{"formula": "β-Ga2O3", "sg": "C2/m", "case": "Sn on Ga's site, octahedral Ga site, charge +1, no free-carrier scattering, 1e20 defects/cm³", "xc": "r2SCAN + T-matrix and Boltzmann transport", "remark": "this method missed its lab check on dopants that give free carriers; the longest shear waves are probably too slow", "mean phonon-defect scattering rate τ⁻¹ at 1 THz from the mass perturbation VM alone [ns⁻¹]": 0.043}
{"formula": "the aqueous oxidation of the In-As bond of In(OH)2(H2O)-AsH2 (a cluster model of InAs) by H2O2", "case": "3 further explicit waters, etchant at 1 mol/L, multistep oxidation", "xc": "ωB97M-V/SMD//B3LYP-D4", "remark": "this method missed its lab check; probably too high, as this functional overestimates saddles with a long O-O bond; includes the metal's uptake of water; the metal may hold too few waters", "electronic energy of the first transition state relative to the separated reactants (As-O forms, O-O breaks and 2 H transfers) [kJ/mol]": 59.6}
{"formula": "gaseous VO2(OH)⁺", "case": "doublet, cation of: hydroxodioxovanadium", "xc": "ωB97X-D3(BJ)", "shortest V–O bond length (central atom to ligand) [angstrom]": 1.527, "maximum centre-to-ligand V–O distance [angstrom]": 1.717, "smallest O–V–O bond angle [deg]": 103, "maximum bond angle θ(O-V-O) [deg]": 113}
{"formula": "amorphous SiO₂ with a surface OH density of 4.1 nm⁻²", "case": "band of the symmetric C-H stretch of CH3 bonded to Si (3 modes per cell) at the reacting site after the step O-H* + SiMe3Cl → O-SiMe3* + HCl, simulation cell of 1.5 nm²", "xc": "DFT (PBEsol)", "remark": "not checked against measurements; one small patch, and a learned potential made the glass; the product may have lower forms", "per-cell infrared absorption intensity for light polarized normal to the surface [km/mol]": 1.3}
{"formula": "zincblende cadmium telluride", "sg": "F4̄3m", "case": "interstitial H atom, charge -1, C2v symmetry, local vibrational mode: the highest of 3, an asymmetric Cd-H-Cd stretch", "xc": "DFT (r2SCAN)", "deuterium isotopic shift Δν in the harmonic approximation (D substituted for the defect H) [1/cm]": -327.8, "ratio of harmonic wavenumbers before and after replacing the H atom in the defect with deuterium": 1.411}
{"formula": "alpha-alumina", "case": "O self-interstitial, charge +1, spin 1/2, about C1 symmetry, nucleus: O with 4 Al at 1.85 to 2.06 Å, 2.2 Å from the atom with the most spin", "xc": "r2SCAN on HSE06 geometries", "remark": "in a test radical the isotropic part was over 25% off the all-electron value", "a_iso(¹⁷O) [MHz]": -34.0, "anisotropic ¹⁷O hyperfine coupling constant b (A∥ = a + 2b) [MHz]": -26.8}
{"formula": "free pair of neutral beryllium and potassium atoms", "case": "b = 0 trajectory on the lowest electronic state found, as a function of relative translational energy", "xc": "scalar-relativistic CCSD(T)", "remark": "not checked against measurements", "distance of closest approach at 1000 eV [angstrom]": 0.2764, "distance of closest approach at 3000 eV [angstrom]": 0.1518}
{"formula": "the reaction SiH2Cl* → SiH2* + Cl* on Rh(211)", "xc": "optB88-vdW//rev-vdW-DF2", "remark": "the same calculation in rev-vdW-DF2 missed its lab check; a bond is so stretched that an adsorbate may be little more than its pieces", "Ea from the adsorbed reactant [eV]": 0.05}
{"formula": "elementary step TaHI₄* + * → TaI₄* + H* on Al₃Ta(110) with Al termination", "xc": "harmonic transition-state theory on optB88-vdW//rev-vdW-DF2", "remark": "the same calculation in rev-vdW-DF2 missed its lab check on barriers", "log10(kf/s⁻¹) at 200 °C": 7.9, "log10(kf/s⁻¹) at 300 °C": 8.7, "log10(kf/s⁻¹) at 400 °C": 9.3, "base-10 logarithm of the per-site reverse rate constant in s⁻¹ at 300 °C and unit coverages": 10.0}
{"formula": "P42/nmc HfO₂ in which silicon atoms grouped on neighbouring sites replace 12.5% of the host cations", "case": "Hf₂₈Si₄O₆₄ supercell, zero stress", "xc": "DFT (LDA)", "remark": "the same calculation in r2SCAN+rVV10 missed its lab check; the monoclinic phase is strongly distorted; the tetragonal cell is distorted, and is tetragonal only on average", "total energy difference with respect to the monoclinic polymorph [meV per formula unit]": -1.8}
{"formula": "conversion of H₂O and SiH(SiH₃)₃ to SiH(OH)(SiH₃)₂ and SiH₄ in an aqueous medium", "case": "1 M undissociated species in pure water, implicit solvent only", "xc": "LC-ωPBE-D3(BJ)/SMD//B3LYP-D4", "remark": "checked against only a few measurements", "reaction free energy at 25 °C [kJ/mol]": -45.9}
{"formula": "V_O near the a-Al₂O₃/a-SiO₂ interface", "case": "1.2 Å from interface 2 in a-Al₂O₃, coordinated by 2 Al", "xc": "HISS", "remark": "one site in one model; shallow levels aren't counted; includes a wider rearrangement of the stack; a lower structure may be missing", "thermodynamically stable charge state with EF at the valence band maximum of amorphous Al₂O₃ [e]": 2, "q(EF = E_CBM), a-Al₂O₃ [e]": 0.00}
{"formula": "Ni(CO)₄ adsorbed on the CO-precovered (4.3 nm⁻²), Al/Ni-terminated NiAl(110) surface", "case": "A = 0.94 nm²", "xc": "rev-vdW-DF2", "remark": "an adsorbed state may be short-lived; it may split as it lands", "minimum Ni(ads)-Ni(surf) bond distance [angstrom]": 2.72, "nearest-neighbour C_ads–Ni_surf distance [angstrom]": 1.81, "nearest-neighbour C_ads–Al_surf distance [angstrom]": 2.31, "nearest-neighbour O_ads–Al_surf distance [angstrom]": 2.02, "max. Ni-C bond length (adsorbate) [angstrom]": 1.95, "max. C-O bond length (adsorbate) [angstrom]": 1.24}
{"formula": "polar orthorhombic (Pca21) HfO2 with Si on 6.25% of the cation sites and uncompensated vacancies on 1.56% of the O sites", "case": "stress-free, one quasi-random Hf30Si2O63 cell", "xc": "hybrid DFT (HSE06)", "remark": "not checked against measurements", "BH [GPa]": 185, "shear modulus (Voigt–Reuss–Hill average) [GPa]": 91}
{"formula": "perovskite (CaTiO₃)_8 containing 5 substitutional Zr at Ti positions", "case": "P1, one SQS, σij = 0, pseudocubic frame with a ≤ b ≤ c", "xc": "PBEsol on r2SCAN+rVV10 geometries", "remark": "not checked against measurements", "average calcium Born charge along a [e]": 2.44, "avg. Ca Born effective charge (BEC, bb component) [e]": 2.38, "mean cc component of the Born effective charge tensor of Ca [e]": 2.45, "average titanium Born charge along a [e]": 5.96, "avg. Ti Born effective charge (BEC, bb component) [e]": 5.85, "mean cc component of the Born effective charge tensor of Ti [e]": 5.74}
{"formula": "isolated Mo adatom on Ru(0001) with 25% Sn in the top layer", "xc": "DFT (PBEsol)", "remark": "not checked against measurements; the added element's arrangement is assumed", "adatom migration barrier for hopping in the most favorable direction [eV]": 1.681, "activation barrier for atomic exchange between the adatom and the surface layer [eV]": 1.966}
{"formula": "gas-phase DEA pathway from TiO(OH) to the fragment anion OH⁻ and its neutral counterpart TiO", "xc": "ωB97M-V//ωB97X-D3(BJ)", "remark": "not checked against measurements", "Eth (thermochemical, 0 K) [eV]": 2.98}
{"formula": "gas-phase dissociative electron attachment e⁻ + SnF4(NHMe2) → SnF4⁻ + HNMe2", "xc": "r2SCAN-D4//ωB97X-D3(BJ)", "remark": "not checked against measurements", "Eth (thermochemical, 0 K) [eV]": -1.05}
{"formula": "diamond cubic silicon", "sg": "Fd3̄m", "case": "complex of an interstitial Li atom and substitutional Zn, charge -1, atom: Li with 1 Zn at 2.33 Å and 9 Si at 2.50 to 2.82 Å, part of the defect", "xc": "PBEsol ΔSCF on r2SCAN geometries", "remark": "such values missed their lab check, which had only other elements; one k-point can split like atoms by about 0.3 eV", "Li 1s BE shift referenced to the Li_i defect with charge +1 [eV]": -1.08}
{"formula": "amorphous InGaZnO₄ generated with a cooling rate of 270 K/ps", "case": "O atom (bonded to 2 In and 1 Ga at 1.82 to 2.32 Å), non-defective cell, melt-quench realization 6", "xc": "r2SCAN with semicore states", "remark": "such values missed their lab check; a learned potential made the glass; the sign means little, as η is near 1", "¹⁷O C_Q [MHz]": -4.86}
{"formula": "reaction AlH(EtCp)* → AlH* + (EtCp)* on Al/Co-terminated CoAl(110)", "xc": "harmonic transition-state theory on RPBE//rev-vdW-DF2", "remark": "may include the slab's own magnetism; no saddle, and the path may rise further", "log10(kf/s⁻¹) at 200 °C": 6.9, "log10(kf/s⁻¹) at 300 °C": 8.1, "log10(kf/s⁻¹) at 400 °C": 8.9, "base-10 logarithm of the per-site reverse rate constant in s⁻¹ at 300 °C and unit coverages": 3.6}
{"formula": "BCl₂ on the (110) surface of tungsten", "xc": "rev-vdW-DF2", "remark": "some starts fell apart, so it may be short-lived", "net Bader charge of the adsorbate [e]": -0.88, "adsorbate-induced work function change, one adsorbate per 1.14 nm² [eV]": -0.16, "highest harmonic vibrational frequency of the adsorbate [1/cm]": 633}
{"formula": "monoclinic zirconia", "case": "complex of an interstitial H atom and N replacing O, charge -1, spin 1/2, on the O site with 3 Zr at a mean 2.09 Å, about C1 symmetry, nucleus: Zr with 7 O at 2.03 to 2.28 Å, 3.35 Å from the atom with the most spin", "xc": "hybrid DFT (HSE06)", "remark": "not checked against measurements; this charge is never the stable one", "e²qQ/h (⁹¹Zr) [MHz]": -22.4, "quadrupole asymmetry parameter": 0.57}
{"formula": "isolated TiO₂(112) slab of 6 cation layers cleaved from bulk anatase (I41/amd)", "case": "with 3 adsorbed H₂O per face in a 29 Å² surface unit cell", "xc": "r2SCAN+rVV10", "remark": "not checked against measurements; some molecules are loosely bound and turn easily; sensitive to the arrangement of H; the k-mesh can miss a band edge", "ionisation energy (mean of both faces) [eV]": 7.08, "mean electron affinity of the two faces [eV]": 4.38, "calculated band gap Eg (counting any surface states) [eV]": 2.70}